Calculated properties

We ran HSE on CsCuB$_{2}$F$_{8}$ in R$\bar{3}$ and found that its calculated band-gap energy is 4.3 eV.
When TiMnCaSrO$_{6}$ in P4mm is calculated with r2SCAN+U, the elastic constant C$_{11}$ is 357 GPa, the elastic constant C$_{12}$ is 111 GPa, the elastic constant C$_{13}$ is 102 GPa, the elastic constant C$_{33}$ is 312 GPa, the elastic constant C$_{44}$ is 112 GPa and the elastic constant C$_{66}$ is 121 GPa.